Computed values

Within r2SCAN, a Cu interstitial (Cu$_{\mathrm{i}}$) in zinc-blende BN (defect charge of -1) is found to have a d(Cu–N) for the 4th nearest N atom of 1.96 Å and a bond-stretching force constant k between Cu and its 4th closest N atom of 6.7 eV/Å².